Simulation summary

the intermediate in the aqueous cleavage of the Si-N bond of Si(CH3)2(NH2)-NHSiH3 (a cluster model of SiCN) by water (helped by NH3) (3 further explicit waters, etchant at 1 mol/L, associative path; at this point: adduct) was studied in B3LYP-D4/C-PCM, where its length of the Si–N bond to the leaving group equals 1.749 Å, its interatomic distance between Si and O in the new bond equals 1.774 Å and its new bond–leaving group bond angle equals 95 °.

the gas-phase addition WOF4 + SiH3N(CH3)2 → W(N(CH3)2)(SiH3O)F4 was studied in ωB97X-V, where its distance in the product between the formerly bonded Si and N atoms equals 4.37 Å, its BO_Mayer(Si–N) of the broken bond in the product equals 0.00, its length of the new tungsten–nitrogen bond in the reaction product equals 1.92 Å, its Mayer bond order of the product's new tungsten–nitrogen bond equals 1.30, its length of the new silicon–oxygen bond in the reaction product equals 1.67 Å and its Mayer bond order of the product's new silicon–oxygen bond equals 0.97.